| Crystal | Space group | Functional | Average distance between Sr and its 4 nearest neighbours [Å] |
|---|---|---|---|
| SrPbZrTiO6 | Pmm2 | PBE | 2.622 |